Calculated properties

At the B2GP-PLYP-D3(BJ)//ωB97X-D3(BJ) level, the gas-phase ion-pair formation e⁻ + W(CO)5(NMe3) → W(CO)4(NMe3)⁻ + CO⁺ + e⁻ (remark: not checked against measurements) shows a reaction threshold energy from thermochemistry at 0 K of 14.65 eV.

According to PBE0-D3(BJ)//ωB97X-D3(BJ), the gas-phase dissociative ionization e⁻ + SbH2(OtBu) → SbH2⁺ + OtBu + 2 e⁻ (remark: not checked against measurements) has a reaction threshold energy from thermochemistry at 0 K of 11.32 eV.

According to B2GP-PLYP-D3(BJ)//ωB97X-D3(BJ), the gas-phase dissociative ionization e⁻ + CoCp(CO)(NMe3) → CoCp(NMe3) + CO⁺ + 2 e⁻ (remark: not checked against measurements; the double hybrid and the other functionals disagree; a ground state's spin is unsure; spin-contaminated) has a reaction threshold energy from thermochemistry at 0 K of 14.58 eV.

At the B2GP-PLYP-D3(BJ)//ωB97X-D3(BJ) level, the gas-phase dissociative electron attachment e⁻ + LaH(NEtMe)2 → La(NEtMe)2⁻ + H (remark: not checked against measurements) shows a reaction threshold energy from thermochemistry at 0 K of 2.26 eV.